At the r²SCAN with HSE06 band edges level, a vacancy on the oxygen sublattice in Mo<sub>5</sub>Bi<sub>14</sub>O<sub>36</sub> (C2) (site 4c at 0.12 0.78 0.02) (remark: further charges may be stable) shows a (+/0) donor level below the conduction band of 0.54 eV.

According to r²SCAN+rVV10, IrTe<sub>2</sub>S<sub>6</sub> (C2/m) has an Ir-site V<sub>zz</sub> of 5.46 ×10²¹ V/m², an asymmetry parameter of the electric field gradient at Ir of 0.91, an absolute value of the nuclear quadrupole coupling constant of iridium of 108 MHz and a highest-frequency Ir NQR line of 60.8 MHz.

According to HSE06+SOC, electrons as charge carriers in Pt<sub>2</sub>TeSe<sub>3</sub> (C2/m) has a highest power factor normalised by the relaxation time at 600 K with a Seebeck coefficient of magnitude no less than 100 microvolts per K of 41 ×10¹⁰ W/(m K² s).

According to r²SCAN, MgAuZnGa (R3m) has an absolute value of the nuclear quadrupole coupling constant of gold of 266 MHz and a highest-frequency Au NQR line of 133 MHz.

At the r²SCAN level, Ir-193 Moessbauer spectrometry of Al<sub>3</sub>Ir<sub>2</sub>Mg (Cmmm) shows an electric quadrupole splitting at the iridium nucleus of -2.97 mm/s, an Ir-site V<sub>zz</sub> of -19.1 ×10²¹ V/m² and an asymmetry parameter of the electric field gradient at Ir of 0.24.

At the r²SCAN level, AuNi<sub>6</sub>W (P4/mmm) shows a W-site V<sub>zz</sub> of 1.70 ×10²¹ V/m², an Au-site V<sub>zz</sub> of 1.90 ×10²¹ V/m², an asymmetry parameter of the electric field gradient at Au of 0.00, an absolute value of the nuclear quadrupole coupling constant of gold of 25.1 MHz and a highest-frequency Au NQR line of 12.6 MHz.

According to r²SCAN, the 197Au Mössbauer spectrum of Ca2AuGa7 (P-4m2) has an electric quadrupole splitting at the gold nucleus of -1.54 mm/s, an Au-site V<sub>zz</sub> of -14.5 ×10²¹ V/m² and an asymmetry parameter of the electric field gradient at Au of 0.00.

According to r²SCAN+rVV10, Cr(110) on Mo2C(101) (ζ-Fe2N structure) has an interface separation energy of 4.01 J/m^2, an effective work of adhesion min(W<sub>sep</sub>, 2γ_metal) of 4.01 J/m^2 and a contact angle of 74 degrees.

According to r²SCAN with HSE06 band edges, a substitutional tungsten impurity at the antimony site in double perovskite YBa<sub>2</sub>SbO<sub>6</sub> (Fm-3m) (in the growth that favours it most) (remark: further charges may be stable) has a defect formation energy at mid-gap of -0.46 eV.

At the r²SCAN shifted to the HSE06 gap level, Ca<sub>3</sub>F<sub>7</sub> (C2/m) shows a ν<sub>d</sub> of 8.1.

At the r²SCAN level, Fe<sub>2</sub>SrP<sub>4</sub> (I4/mmm) shows a T<sub>CW</sub> of -88 K.

At the r²SCAN+SOC level, Fe<sub>5</sub>O<sub>8</sub> (C2/m) shows a magnetocrystalline anisotropy K of 0.82 MJ/m³, a MCA energy of 0.14 meV per magnetic atom, a μ₀H_a of 6.2 T, a κ (magnetic hardness) of 3.06 and a theoretical maximum energy product of 22 kJ/m³.

At the r²SCAN+rVV10 level, a Pb<sub>2</sub>ZrTiO<sub>6</sub> (100) [I4mm] [perovskite (110)]/SrBiO<sub>3</sub> (010) [P2<sub>1</sub>/c] junction shows a work of separation per unit area of 1.92 J/m^2 and an interface dipole potential of -0.48 eV.

According to r²SCAN+SOC, In<sub>5</sub>Mn<sub>2</sub>Zr<sub>4</sub> (P2/m) has a magnetocrystalline anisotropy K of 0.034 MJ/m³ and a MCA energy of 0.025 meV per magnetic atom.

At the r²SCAN level, Ir-193 Moessbauer spectrometry of Ir<sub>2</sub>HfBa<sub>3</sub>O<sub>9</sub> (P6<sub>3</sub>/mmc) shows an electric quadrupole splitting at the iridium nucleus of 6.51 mm/s, an Ir-site V<sub>zz</sub> of 42.2 ×10²¹ V/m² and an asymmetry parameter of the electric field gradient at Ir of 0.00.

At the r²SCAN level, Zn<sub>2</sub>Au<sub>2</sub>Mg<sub>2</sub>La (R-3m) shows an Au-site V<sub>zz</sub> of 21.6 ×10²¹ V/m².

At the r²SCAN level, AuNi<sub>2</sub>Ba<sub>8</sub> (C2/m) shows an absolute value of the nuclear quadrupole coupling constant of gold of 114 MHz and a highest-frequency Au NQR line of 61.3 MHz.

According to HSE06+SOC, holes in AgBaAs (P6<sub>3</sub>/mmc) has a highest power factor normalised by the relaxation time at 600 K with a Seebeck coefficient of magnitude no less than 100 microvolts per K of 13 ×10¹⁰ W/(m K² s).

At the r²SCAN+SOC level, Mn<sub>3</sub>VZr<sub>2</sub> (P6<sub>3</sub>/mmc) shows a Zr orbital magnetic moment (spin quantization axis along c) of -0.020 Bohr magnetons, a V orbital magnetic moment (spin quantization axis along c) of -0.039 Bohr magnetons, a Mn orbital magnetic moment (spin quantization axis along c) of 0.004 Bohr magnetons, an orbital moment of Zr for a-axis magnetisation of -0.022 Bohr magnetons and an orbital moment of Mn for a-axis magnetisation of 0.005 Bohr magnetons.

At the HSE06+SOC level, holes in Mg<sub>3</sub>PtO<sub>8</sub>B<sub>2</sub> (C2/m) shows a highest power factor normalised by the relaxation time at room temperature of 21 ×10¹⁰ W/(m K² s), a highest power factor normalised by the relaxation time at 600 K of 29 ×10¹⁰ W/(m K² s) and a highest power factor normalised by the relaxation time at 900 K of 31 ×10¹⁰ W/(m K² s).

According to r²SCAN, AuRh<sub>2</sub>Y<sub>4</sub> (R-3m) has an Au-site V<sub>zz</sub> of -0.56 ×10²¹ V/m², an asymmetry parameter of the electric field gradient at Au of 0.00, an absolute value of the nuclear quadrupole coupling constant of gold of 7.42 MHz and a highest-frequency Au NQR line of 3.71 MHz.

According to r²SCAN+rVV10, amorphous As<sub>12</sub>Te<sub>88</sub> has an energy of formation from the elements of 0.114 eV atom⁻¹.

At the r²SCAN+rVV10 level, a NbP (001) [I4<sub>1</sub>md]/Fe (110) [Im-3m] junction (remark: the work of separation and contact potential missed their lab checks) shows a smallest cross-interface atomic separation of 2.23 Å and a ΔΦ (NbP relative to Fe) of -0.40 eV.

At the r²SCAN+rVV10 with HSE06 band edges level, GaGeTe on PbI2 shows a band offset CBM(GaGeTe) − CBM(PbI<sub>2</sub>) of 0.604 eV.